Simulation summary

InSc3N4 (space group Cmmm), Ge_N (next to 2 In and 4 Sc), 1 out of 16 by LDA -> substitution energy 6.6 eV
SnHfS4 (space group P3m1), Cl_S (site 3 of 4), 1 out of 16 by LDA (remark: doubtful: it includes the strain energy of another functional's geometry) -> substitution energy -0.4 eV
SrSi2 (space group P-3m1), As substituting for Si, 1 in 18 by PBEsol -> substitution energy 0.0 eV
elemental gallium-I, Hg_Ga, 1 out of 32 by WC (remark: doubtful: it includes the strain energy of another functional's geometry) -> substitution energy -0.1 eV
beta-AuTi3 (space group Pm-3n), Cu_Au, 1 out of 8 by r²SCAN -> substitution energy 1.5 eV
IrAl (space group P3m1), Si substituting for Al (site 2 of 4), under -3% of biaxial strain in the (0001) plane, 1 in 16 by PBE -> substitution energy 0.6 eV
ZnCd2S3 (space group P3m1), Ga_Zn, 1 out of 4 by LDA -> substitution energy 1.0 eV
W (wolfram), vanadium substitutional, 1 out of 32 by PBEsol -> substitution energy -0.4 eV
GeSiO4 (space group Cmmm), N substituting for O (next to 1 Ge and 2 Si), 1 in 16 by SevenNet-l3i5 (machine-learned potential) -> substitution energy 4.9 eV
GeSi5C5Sn (space group P3m1), Bi_Si (site 1 of 5), 1 out of 20 by SevenNet-l3i5 (machine-learned potential) -> substitution energy 4.1 eV
AgP2 (silver diphosphide) (space group P2_1/c), Se_P (5-fold site), 1 out of 16 by PBEsol -> substitution energy 0.8 eV
MoW3Si8 (space group P2/m), Hf_W (site 1 of 2), 1 out of 6 by PBE (remark: doubtful: it includes the strain energy of another functional's geometry) -> substitution energy 0.1 eV